{"compound": "clean Al(111)", "system": "surface Al atom (bonded to 4 Al, and to C of the adsorbate; 0.4 Å above the adsorbate-free surface's top heavy atom; one of 2 alike) beside the adsorbed product of the step Et* → CH2=CH2* + H* (earlier: Et is adsorbed alone), coverage 0.91 per nm²", "method": "r²SCAN on r²SCAN+rVV10 geometries", "remark": "the product may have lower forms", "ground-state partial charge on Al from Bader analysis [e]": 1.16, "Al Bader charge (core-hole state, incl. hole charge) [e]": -0.03}
{"compound": "hydrolytic Hf–N bond scission by H2O in aqueous solution (oxidised hafnium nitride surface modelled as a HfF3-NH2 cluster)", "system": "3 further explicit waters, in pure water, hydrolysis", "method": "PBE0-D3(BJ)/SMD//B3LYP-D4", "remark": "this method missed its lab check; the change with temperature is unreliable; the metal has fewer neighbors than in many solids, so may react far more easily than its film; the metal may hold too few waters; ωB97M-V's barriers on metals are below measured ones", "log10 of the pseudo-first-order Eyring rate constant per bond in s⁻¹ at 80 °C in pure water": 5.4, "log10 of the pseudo-first-order Eyring rate constant per bond in s⁻¹ at 160 °C in pure water": 6.7}
{"compound": "orthorhombic N5Ta3", "system": "substitutional manganese on the tantalum site (Mn_Ta), on the 8f site with 6 N neighbours at a mean 2.09 Å", "method": "DD-RSH-CAM", "d_min(Mn–N), q = -2 [Å]": 1.97, "off-center displacement of Mn (charge state -2) [Å]": 0.15}
{"compound": "ordered Mg0.5Zn0.5Se", "space_group": "P-4m2, #115", "system": "ruthenium interstitial (Ru_i), an ordered alloy", "method": "DD-RSH-CAM", "remark": "a lower state may be missing; this method missed its lab check on levels", "ZPL (e⁻ capture at q = +2) [eV]": 2.25, "E_rel (e⁻ capture at q = +2) [eV]": 0.62, "⟨ħω⟩ (e⁻ capture, initial q = +2) [meV]": 22, "lower-bound estimate of the Huang–Rhys parameter S for electron trapping in charge state +2": 28.5, "classical ΔEb for nonradiative electron capture at charge +2 [eV]": 1.06, "luminescence band maximum for radiative capture of an electron by the defect with charge +2 [eV]": 1.63}